First-principles data

LAK with a full core hole on r2SCAN geometries run on amorphous InGaZnO₄, O atom (neighbours Ga at 1.85 Å (which has 4 O), Ga at 1.92 Å (5 O), Zn at 1.93 Å (4 O)), quenched, defect-free, sample ID 4, 1 eV broadening applied, energy calibrant: measured ZnO peak (remark: such values missed their lab check; a learned potential made the glass) finished: oxygen K-edge XAS onset (0.25 Mb cross-section threshold) = 532.55 eV, O K-edge XAS centroid (528–548 eV) = 538.75 eV, energy position of peak 1 of 2 in the O K-edge X-ray absorption near-edge structure = 535.0 eV, O K-edge XAS peak position (peak 2 of 2) = 540.9 eV
r2SCAN with a full core hole run on amorphous InGaZnO_x (In/Ga/Zn molar ratio 3/1/2), O atom (neighbours Zn at 2.00 Å (which has 4 O), In at 2.15 Å (5 O), In at 2.19 Å (5 O), In at 2.20 Å (6 O)), quenched, defect-free, sample ID 2, 1 eV broadening applied, energy calibrant: measured ZnO peak (remark: such values missed their lab check; a learned potential made the glass) finished: oxygen K-edge XAS onset (0.25 Mb cross-section threshold) = 531.93 eV, O K-edge XAS centroid (528–548 eV) = 538.29 eV, energy position of peak 1 of 2 in the O K-edge X-ray absorption near-edge structure = 534.0 eV, O K-edge XAS peak position (peak 2 of 2) = 538.0 eV
LAK with a full core hole on r2SCAN geometries run on a-In-Ga-O (cation ratio In:Ga = 3:1), O atom (neighbours In at 2.11 Å (which has 5 O), In at 2.11 Å (6 O), In at 2.22 Å (6 O)), quenched, defect-free, sample ID 4, 1 eV broadening applied, energy calibrant: measured ZnO peak (remark: such values missed their lab check; a learned potential made the glass) finished: oxygen K-edge XAS onset (0.25 Mb cross-section threshold) = 531.25 eV, O K-edge XAS centroid (528–548 eV) = 537.69 eV, energy position of peak 1 of 2 in the O K-edge X-ray absorption near-edge structure = 533.3 eV, O K-edge XAS peak position (peak 2 of 2) = 538.9 eV